First-principles data

isolated Ti adatom on W(110) under 1.5% biaxial compressive strain | r²SCAN+rVV10 | nearest W neighbor distance in the transition-state geometry of the most favorable hop: 2.52 Å | height above the topmost atom of the clean surface at the saddle point of the lowest-barrier hop: 2.06 Å | net atomic charge from Bader analysis at the saddle of the easiest hop: 0.85 e | magnitude of the Hirshfeld atomic spin population N↑ − N↓ of the adatom at the easiest hop's saddle point: 1.32 μ_B